First-principles data

Crystal	Space group	System	Method	Enthalpy of formation [eV atom⁻¹]
BiOF	P42/m, tetragonal	-	DFT-r2SCAN	-1.87
Fe2Re4O16(S2)·12H2O	P-1, triclinic	-	r2SCAN+rVV10	-1.24
NiCoSnO5	P-1, triclinic	-	r2SCAN+U+rVV10	-1.34
CuWO3	P-4, tetragonal	-	DFT-r2SCAN	-1.78
Y5Si2	Pnma, orthorhombic	-	DFT-r2SCAN	-0.56
CaIn4I6	P4/mnc, tetragonal	-	HSEsol	-0.83
MnAl2	I4/mmm, tetragonal	non-spin-polarized	DFT-r2SCAN	-0.06
Mg2HfGeO6	P-1, triclinic	non-spin-polarized	DFT-r2SCAN	-2.86